[r²SCAN] monoclinic hafnium dioxide (P2₁/c), Zr-Zr pair (ZrHf–ZrHf), net spin 0 μB at charge 0 and 1 μB at charge -1 (remark: one charge would lose its carrier to a band; such values missed their lab check): Franck–Condon shift dFC in charge state 0, from the geometry of charge state -1 = 0.77 eV, Huang-Rhys parameter for charge state 0, from the relaxed geometry of charge state -1 = 17, effective phonon energy ħΩ in charge state 0, along the 0/-1 configuration coordinate = 37 meV, effective phonon energy ħΩ in charge state -1, along the 0/-1 configuration coordinate = 28 meV
[DD-r²SCAN] β-trisilicon tetranitride (P6₃/m), Si-Al pair (SiN–AlSi), on the N site with 3 Si neighbours at a mean 1.73 Å, net spin 1 μB at charge +3 and 0 μB at charge +2, in a metastable form at charge +2 (remark: one charge is never the lowest (negative U); such values missed their lab check): Franck–Condon shift dFC in charge state +3, from the geometry of charge state +2 = 1.20 eV, Huang-Rhys parameter for charge state +3, from the relaxed geometry of charge state +2 = 20, effective phonon energy ħΩ in charge state +3, along the +3/+2 configuration coordinate = 53 meV, Franck–Condon shift dFC in charge state +2, from the geometry of charge state +3 = 1.32 eV, Huang-Rhys parameter for charge state +2, from the relaxed geometry of charge state +3 = 25, effective phonon energy ħΩ in charge state +2, along the +3/+2 configuration coordinate = 47 meV
[HSE06] 4H-carborundum (P6₃mc), O-Si pair (Oᵢ–Si_C), on the quasi-cubic site of C, net spin 1 μB at charge +3 and 0 μB at charge +2 (remark: one charge is never the lowest (negative U); such values missed their lab check): Franck–Condon shift dFC in charge state +3, from the geometry of charge state +2 = 0.49 eV, Huang-Rhys parameter for charge state +3, from the relaxed geometry of charge state +2 = 10, effective phonon energy ħΩ in charge state +3, along the +3/+2 configuration coordinate = 43 meV, Franck–Condon shift dFC in charge state +2, from the geometry of charge state +3 = 0.54 eV, Huang-Rhys parameter for charge state +2, from the relaxed geometry of charge state +3 = 11, effective phonon energy ħΩ in charge state +2, along the +3/+2 configuration coordinate = 45 meV
[DD-r²SCAN] low quartz (silicon(IV) oxide), H-vacancy pair (Hᵢ–Vac_Si), net spin 0 μB at charge -1 and 1 μB at charge -2 (remark: a lower electronic state was found; one charge is never the lowest (negative U); such values missed their lab check): Franck–Condon shift dFC in charge state -1, from the geometry of charge state -2 = 3.94 eV, Franck–Condon shift dFC in charge state -2, from the geometry of charge state -1 = 5.45 eV
[DD-r²SCAN] ordered Hf₀.₅Zr₀.₅O₂ (Pc), H-Sc pair (Hᵢ–Sc_Hf), net spin 1 μB at charge -1 and 0 μB at charge -2 (remark: one charge is never the lowest (negative U); a lower electronic state was found; such values missed their lab check): Franck–Condon shift dFC in charge state -1, from the geometry of charge state -2 = 2.24 eV, Franck–Condon shift dFC in charge state -2, from the geometry of charge state -1 = 3.31 eV
[DD-r²SCAN] sapphire (aluminium oxide), Mo-for-Al substitution (MoAl), net spin 0 μB at charge +3 and 1 μB at charge +2 (remark: such values missed their lab check): Franck–Condon shift dFC in charge state +3, from the geometry of charge state +2 = 1.28 eV, Huang-Rhys parameter for charge state +3, from the relaxed geometry of charge state +2 = 16, effective phonon energy ħΩ in charge state +3, along the +3/+2 configuration coordinate = 70 meV, Franck–Condon shift dFC in charge state +2, from the geometry of charge state +3 = 1.33 eV, Huang-Rhys parameter for charge state +2, from the relaxed geometry of charge state +3 = 17, effective phonon energy ħΩ in charge state +2, along the +3/+2 configuration coordinate = 69 meV
[HISS] hexagonal gallium mononitride, Cd-Cd pair (CdGa–CdGa), net spin 2 μB at charge 0 and 1 μB at charge -1 (remark: such values missed their lab check): Franck–Condon shift dFC in charge state 0, from the geometry of charge state -1 = 0.45 eV, Huang-Rhys parameter for charge state 0, from the relaxed geometry of charge state -1 = 12, effective phonon energy ħΩ in charge state 0, along the 0/-1 configuration coordinate = 29 meV, Franck–Condon shift dFC in charge state -1, from the geometry of charge state 0 = 0.64 eV, Huang-Rhys parameter for charge state -1, from the relaxed geometry of charge state 0 = 15, effective phonon energy ħΩ in charge state -1, along the 0/-1 configuration coordinate = 36 meV
[DD-r²SCAN] diamond-cubic Ge (Fd-3m), C on Ge's site next to N on Ge's site, net spin 1 μB at charge -2 and 0 μB at charge -3 (remark: it has rearranged away from the named sites; one charge is never the lowest (negative U); depends on the cell's size; such values missed their lab check): Franck–Condon shift dFC in charge state -2, from the geometry of charge state -3 = 0.08 eV, Huang-Rhys parameter for charge state -2, from the relaxed geometry of charge state -3 = 7.2, effective phonon energy ħΩ in charge state -2, along the -2/-3 configuration coordinate = 11 meV, Franck–Condon shift dFC in charge state -3, from the geometry of charge state -2 = 0.10 eV, Huang-Rhys parameter for charge state -3, from the relaxed geometry of charge state -2 = 8.9, effective phonon energy ħΩ in charge state -3, along the -2/-3 configuration coordinate = 12 meV